First-principles data

According to ωB97M-V//r²SCAN+rVV10, an inhibitor layer of trimethoxy(propyl)silane (bound by Si(nPr)(OMe)3 + H* → SiC5H13O2* + CH4O) on methylated amorphous SiO$_{2}$ with 2.8 × 10¹⁴ Si-CH$_{3}$/cm² and 1.4 × 10¹⁴ OH/cm² (SiOCH model) (1.45 nm² cell) (remark: r2SCAN+rVV10 missed its lab check on layers' densities and losses; another form might fill its gaps; one patch of a glass that a learned potential made; the slab may have a lower form; this layer may not form) has a saturated surface coverage, with filling stopped when sites run out or the energy gain per further molecule is more than 0.6 eV below that of the first of 0.7 molecules per nm².